{"formula": "tungstic oxide", "sg": "P-42_1m, tetragonal", "case": "S-for-O substitution, Wyck. 4e, frac. coords [0.24, 0.74, 0.51]", "xc": "hybrid DFT (HSE06)", "remark": "further charges may be stable; The perfect crystal gains by a distortion that a defect or a carrier set off in another calculation, so it is probably unstable at 0 K, and these numbers are for the undistorted form", "(4+/0) thermodynamic transition level above the valence band edge [eV]": 2.17, "(4+/0) thermodynamic transition level below the conduction band edge [eV]": 0.31}